Calculations on Al on Sn's site next to Zn on Sn's site in rutile SnO2 (P42/mnm) (in its lowest form at each charge) with r2SCAN meta-GGA (remark: the pair may not be bound; not checked against measurements) yield a relaxation volume in charge state -3 with the Fermi level at the valence band maximum of -4.2 Å3, a relaxation volume of the defect with charge -3, electron chemical potential at the CBM of -29.9 Å3, a sensitivity of the defect formation energy to biaxial tensile strain in the (001) plane, charge state -3, electron chemical potential at the VBM of 13 meV/% and a dE_f/dε (uniaxial stress ∥ [100], tensile ε > 0, q = -3, E_F = E_VBM) of 3 meV/%. With DFT-LDA, we obtain for polar orthorhombic (Pca21) Hf0.5Zr0.5O2 with Y on 3.12% of the cation sites and F on 1.56% of the anion sites (stress-free, one quasi-random Zr16Hf15YO63F cell, lowest unconstrained path found for polarization reversal in 32 formula units) (remark: not checked against measurements) a ferroelectric switching energy barrier of 54.1 meV per formula unit. With HSE06 ΔSCF on r2SCAN+rVV10 geometries, we obtain for a surface Hf atom (bonded to 3 O and 4 F, and to P of the adsorbate; 2.1 Å below the adsorbate-free surface's top heavy atom) beside intact adsorbed PH3 on fluorinated monoclinic HfO2(-111) surface (18.3 F/nm²) (coverage 0.76 × 10¹⁴ cm⁻²) (remark: its lab check passed, but had no case like this; the surface is metastable, as it has a lower form; its calibration, in a metal, may not carry over; a bond of the surface opens; less sure for a transition metal in a compound) a Hf 4f7/2 core-level binding energy (CLBE, from the surface's pre-adsorption vacuum level, aligned to one measured peak) of 24.81 eV. With DD-PBE0 on HSE06 geometries, we obtain for Mg on Al's site next to Si on Al's site in wurtzite AlN (P63mc) (charge +1, spin 1/2, about C1 symmetry, nucleus: Al with 4 N at 1.87 to 1.91 Å, 1.91 Å from the atom with the most spin) a ²⁷Al nuclear quadrupole coupling constant (NQCC) of 5.83 MHz and a Voronoi atomic spin population ρ of -0.004 electrons. Calculations on the gas-phase ion-pair formation e⁻ + TiPh(OMe)3 → Ti(OMe)3⁺ + Ph⁻ + e⁻ with B2GP-PLYP-D3(BJ)//ωB97X-D3(BJ) (remark: not checked against measurements) yield a thermodynamic threshold energy at 0 K of 8.42 eV. Calculations on the band of the Mo-Cl stretch of Cl bonded to Mo (mixed with the wag of NH2 bonded to Si; motion of the slab's own bonds; 2 modes per cell) at the reacting site after the step N-H* + MoO2Cl2 → N-MoO2Cl* + HCl on Si(100)-(2×1), with one NH2 and one H on each dimer, and every NH2 on the same side of the row (1.2 nm² cell) with r2SCAN+rVV10 (remark: not checked against measurements; the product may have lower forms) yield an IR intensity per cell with the field normal to the surface of 26 km/mol. With r2SCAN on HSE06 geometries, we obtain for substitutional Zr on the Si site next to substitutional P on the Si site in α-quartz silicon dioxide (charge 0, spin 1/2, about C1 symmetry, nucleus: O with 1 P at 1.58 Å and 1 Zr at 1.99 Å, 1.58 Å from the atom with the most spin) (remark: this charge is never the stable one; in a test radical the isotropic part was over 25% off the all-electron value) a ¹⁷O isotropic hyperfine coupling constant of -11.8 MHz and an anisotropic part b of the ¹⁷O hyperfine interaction (A∥ = a_iso + 2b) of -3.23 MHz. With r2SCAN+rVV10//rev-vdW-DF2, we obtain for the reaction Ir(C2H4)2Cp(g) + 16/5 N2H4(g) → Ir(s) + 32/5 HCN(g) + 9/2 H2(g) + 13/5 CH4(g) (remark: this method missed its lab check, putting depositions too far uphill) a ΔE_elec of reaction of 4.45 eV, a Gibbs reaction energy at 200 °C, all gases at 1 bar each of -3.51 eV, a Gibbs reaction energy at 300 °C, all gases at 1 bar each of -4.84 eV and a Gibbs reaction energy at 400 °C, all gases at 1 bar each of -6.18 eV. Calculations on an ordered monolayer of the amine C10H6F17N (R-NH2 → RNH2*, R = 1H,1H,2H,2H-perfluorodecyl) on Pd(111) (clean surface) (1-molecule cell, 3.81 molecules/nm²) with optB88-vdW on rev-vdW-DF2 geometries (remark: not checked against measurements; r2SCAN+rVV10's magnetism here may be an artefact; noisy by about 0.05 eV) yield a bare-substrate work function of 5.59 eV. With rev-vdW-DF2, we obtain for the reaction Rh(MeCp)(chd)* + O* → Rh(cyclo[CH2CHCHCHCHCH])(MeCp)* + OH* on Rh(100) (chd: 1,3-cyclohexadiene) (remark: this method missed its lab check; an adsorbed state has a lower form, perhaps behind a barrier; a lower minimum lies just before the saddle; the top lies below the separated reactants or products) an E_a relative to separately adsorbed reactants of -0.68 eV. Calculations on a CH3C adlayer on the Al/Cu-terminated (101) surface of θ-CuAl2 (surface cell area 1.41 nm²) with RPBE//rev-vdW-DF2 (remark: not checked against measurements) yield a mean formation energy per adsorbate at 0.7 per nm², against CH4(g) and H2(g) of 3.17 eV. With r2SCAN with half a core hole, we obtain for an O atom (neighbours Zn at 1.88 Å (which has 3 O), Zn at 1.99 Å (4 O), In at 2.22 Å (5 O), In at 2.39 Å (6 O); 2.98 Å from the defect) at an O vacancy (charge +2; the missing O was bonded to 1 Ga and 2 Zn; nearest metals Zn at 2.1 Å, Zn at 2.3 Å, Ga at 2.9 Å, Zn at 3.1 Å and Zn at 3.2 Å) in amorphous multicomponent oxide with In, Ga and Zn cations in a mole ratio of 1:1:4 (smeared by 1 eV, energy axis anchored to the peak position measured for ZnO) (remark: not checked against measurements; a learned potential made the glass) an O K-edge absorption cross section at the 1st of 3 peaks of 1.18 Mb, a maximum cross-section σ_max of O K-edge absorption peak 2 of 3 of 0.97 Mb and an oxygen K-edge X-ray absorption cross section at peak 3 of 3 of 0.43 Mb.